First-principles data

| Formula | Space group | Theory | Static dielectric constant |
|---|---|---|---|
| La2O2S | Pnnm | PBEsol | 32.9 |
| InKCs2Cl6 | R-3 | PBEsol | 8.1 |